First-principles data

When antipolar orthorhombic (Pbca) ZrO₂ co-doped with 12.5 cat.% In and 12.5 cat.% Ta (fully relaxed Zr₂₄In₄Ta₄O₆₄ supercell, one special quasi-random structure) is calculated with DFT (PBEsol) (remark: not checked against measurements), the ΔE vs. Pca2_1 is -10.3 meV per formula unit.
We ran DFT (r2SCAN) on oxygen-deficient Hf₀.₂₅Zr₀.₇₅O₂ in the antipolar Pbca phase, with 6.25% of oxygen sites empty and no charge compensation (fully relaxed Zr₂₄Hf₈O₆₀ supercell, one special quasi-random structure) (remark: not checked against measurements) and found that its ΔE vs. Pca2_1 is -13.6 meV per formula unit.
When vacancy-compensated Ba-doped ZrO₂ (monoclinic, P21/c) with 3.12% Ba on cation sites and 1.56% vacancies on O sites (fully relaxed Zr₃₁BaO₆₃ supercell, one special quasi-random structure) is calculated with DFT (PBEsol) (remark: not checked against measurements), the ΔE vs. Pca2_1 is -37.0 meV per formula unit.
When P42/nmc-phase HfO₂ whose cation sites are 18.8% Lu and whose O sites are 4.69% vacant, the vacancies compensating the dopant (fully relaxed Hf₂₆Lu₆O₆₁ supercell, one special quasi-random structure) is calculated with HSE06 on r2SCAN+rVV10 geometries (remark: the same calculation in r2SCAN+rVV10 missed its lab check; the polar phase is strongly distorted; a more distorted form of the stress-free polar phase is lower; the tetragonal cell is distorted, and is tetragonal only on average; nearer to cubic than to tetragonal), the ΔE vs. Pca2_1 is -33.9 meV per formula unit.
We ran HSE06 on r2SCAN+rVV10 geometries on non-polar orthorhombic (Pbcn) HfO2 with Al on 12.5% of the cation sites and compensating vacancies on 3.12% of the O sites, with the dopants filling adjacent cation planes in turn, normal to the polar phase's b axis (stress-free, Hf28Al4O62 cell) (remark: not checked against measurements) and found that its ΔE vs. Pca2_1 is 9.2 meV per formula unit.
We ran DFT (r2SCAN) on antipolar orthorhombic (Pbca) Hf0.5Zr0.5O2 with Gd on 12.5% of the cation sites, Ge on 6.25% of the cation sites and compensating vacancies on 3.12% of the O sites (stress-free, one quasi-random Hf13Zr13Gd4Ge2O62 cell) (remark: not checked against measurements) and found that its ΔE vs. Pca2_1 is 7.9 meV per formula unit.
We ran r2SCAN+rVV10 on tetragonal (P42/nmc) HfO2 with Al on 6.25% of the cation sites, Ti on 3.12% of the cation sites and compensating vacancies on 1.56% of the O sites (stress-free, one quasi-random Hf29Al2TiO63 cell) (remark: this method missed its lab check; the tetragonal cell is distorted, and is tetragonal only on average) and found that its ΔE vs. Pca2_1 is -2.0 meV per formula unit.
We ran DFT (PBEsol) on tetragonal (P42/nmc) Hf0.5Zr0.5O2 with Gd on 3.12% of the cation sites and Ta on 3.12% of the cation sites (stress-free, one quasi-random Hf15Zr15GdTaO64 cell) (remark: the same calculation in r2SCAN+rVV10 missed its lab check) and found that its ΔE vs. Pca2_1 is 45.2 meV per formula unit.
When monoclinic (P21/c) ZrO2 with Ga on 12.5% of the cation sites and compensating vacancies on 3.12% of the O sites (stress-free, one quasi-random Zr28Ga4O62 cell) is calculated with r2SCAN+rVV10 (remark: not checked against measurements; the polar phase is strongly distorted), the ΔE vs. Pca2_1 is -8.9 meV per formula unit.
When Al/F co-doped Hf₀.₅Zr₀.₅O₂ (antipolar o-phase, Pbca, 3.12% Al on cation sites, 1.56% F on anion sites) (fully relaxed Zr₁₆Hf₁₅AlO₆₃F supercell, one special quasi-random structure) is calculated with HSE06 on r2SCAN+rVV10 geometries (remark: not checked against measurements), the ΔE vs. Pca2_1 is 1.9 meV per formula unit.
When P42/nmc Hf₀.₅Zr₀.₅O₂ containing 6.25 cation% Sn and non-compensating O vacancies on 1.56% of the O sublattice (fully relaxed Hf₁₅Zr₁₅Sn₂O₆₃ supercell, one special quasi-random structure) is calculated with HSE06 on r2SCAN+rVV10 geometries (remark: the same calculation in r2SCAN+rVV10 missed its lab check), the ΔE vs. Pca2_1 is 35.6 meV per formula unit.
When tetragonal (P42/nmc) Hf0.5Zr0.5O2 with La on 6.25% of the cation sites and Ta on 6.25% of the cation sites (stress-free, one quasi-random Hf14Zr14La2Ta2O64 cell) is calculated with DFT (LDA) (remark: the same calculation in r2SCAN+rVV10 missed its lab check), the ΔE vs. Pca2_1 is 13.9 meV per formula unit.